compound, case, method, remark, result
amorphous InGaZnO4 film surface with an areal OH density of 6.9/nm², "reaction [C6H6N]* + MoO2Cl2 → Cl* + [C6H6N]MoO2Cl at a full inhibitor layer of aniline (bound by aniline + OH* → C6H6N* + H2O; 4.3 per nm²), less one molecule per cell,, 10 Pa gas pressure, 1.16 nm² cell", transition-state theory on r2SCAN+rVV10, not checked against measurements; in the adsorbed product the ligand only bridges to the surface; one patch of a glass that a learned potential made; the slab has a lower form; with estimated vibrations, "Arrhenius activation energy of the gaseous product's desorption step, 400 °C 1.34 eV; log10 of the prefactor of desorption of the gaseous product in s⁻¹ at 400 °C 18.0; log10 k in s⁻¹ for the product desorption step at 400 °C 7.9"
bare (0001) surface of α-Al2O3, "C atom (bonded to 3 H and N; one of 8 alike) of intact adsorbed Zr(NMe2)4, θ = 0.73 nm⁻²", r2SCAN on r2SCAN+rVV10 geometries, -, "atoms-in-molecules (AIM) charge on C in the ground state 0.37 e; C Bader charge (core-hole state, incl. hole charge) -0.75 e; Bader electrons gained by the adsorbate upon core-hole creation (overestimates the charge transfer) 0.16; spread of the C 1s initial-state shifts across like atoms (highest minus lowest) 0.16 eV"
"coherent, periodic (111) multilayer of perovskite-phase SrTiO3 and SrHfO3", "repeat unit of 3 + 1 cation layers, cell fully relaxed in P-1, pseudocubic a, b, c from shortest to longest", DFT-LDA, not checked against measurements, cell length a 3.883 angstrom; unit-cell edge length b 3.886 angstrom; unit cell parameter c 3.937 angstrom; volume per f.u. 59.41 Å³; average M–X–M angle between connected octahedra 166.8 degrees; greatest deviation of any interaxial angle from 90° 0.2 degrees
"perovskite BaTiO3:Al,Ta (1 Al_Ti + 1 Ta_Ti per 8 f.u.)", "most stable configuration found, fully relaxed, monoclinic Cm, pseudocubic a ≤ b ≤ c", DFT (PBEsol), the same calculation in PBEsol on the r2SCAN+rVV10 structure missed its lab check, "clamped-ion permittivity ε∞,a 5.80; b-axis optical permittivity 5.80; high-frequency relative permittivity parallel to the c axis 5.74"
isolated neutral S–Mo atom pair, lowest-lying electronic state obtained, scalar-relativistic r2SCAN, -, ΔE from the lowest to the next-lowest electronic configuration found at R = 0.35 Å 0.40 eV; ΔE from the lowest to the next-lowest electronic configuration found at R = 0.4 Å 0.23 eV; ΔE from the lowest to the next-lowest electronic configuration found at R = 0.45 Å 0.35 eV; ΔE from the lowest to the next-lowest electronic configuration found at R = 0.5 Å 0.18 eV; ΔE from the lowest to the next-lowest electronic configuration found at R = 0.6 Å 0.17 eV; ΔE from the lowest to the next-lowest electronic configuration found at R = 0.7 Å 0.97 eV
gaseous ZrCl(OMe), name: chloro(methoxo)zirconium, B2GP-PLYP-D3(BJ)//ωB97X-D3(BJ), "not checked against measurements; a ground state's spin is unsure; not a one-electron transition, so may not be a spectrum's first strong band", vertical ionization potential 6.76 eV
diamond (carbon), "Li_C center, charge q = 0, 2S = 3, n_def = 1×10²⁰ cm⁻³, T = 300 K, BTE-RTA", r2SCAN + T-matrix and Boltzmann transport, "this method missed its lab check; leaves out scattering by the defect's spin or reorientation; rough, as an atom is too loosely held to be harmonic", frequency at which the cumulative κL reaches 50% of its total 12 THz; phonon MFP Λ at κ_cum/κL = 50% 180 nm
an isolated pair of neutral W and Tl atoms, "lowest electronic state found, relative to the separate atoms", scalar-relativistic LDA, not checked against measurements, pair potential V(r) at r = 0.45 Å 7862.4 eV; pair potential V(r) at r = 0.5 Å 5478.0 eV; pair potential V(r) at r = 0.6 Å 2811.1 eV; pair potential V(r) at r = 0.7 Å 1558.7 eV; pair potential V(r) at r = 0.8 Å 902.9 eV; pair potential V(r) at r = 0.9 Å 541.3 eV